Relaxed structures from a DFT study of the gas-phase abstraction In(CH3)3 + Br → In(CH2)(CH3)2 + HBr

They can include metastable forms and fragments. Learned potentials proposed many of the starting structures.

The reactants' complex (1 Br, 3 C, 9 H and 1 In atoms, doublet), relaxed in ωB97X-D3(BJ):
14
pbc="F F F"
In 0.203 -0.409 0.582
C -1.557 -1.547 0.188
H -2.408 -0.905 -0.083
H -1.358 -2.254 -0.63
H -1.829 -2.127 1.084
C 0.674 1.453 1.507
H 1.6 1.852 1.068
H 0.848 1.293 2.582
H -0.134 2.191 1.388
C 0.416 0.538 -1.918
H 0.222 -0.421 -2.405
H -0.392 1.271 -1.842
H 1.451 0.869 -1.809
Br 2.264 -1.804 0.289
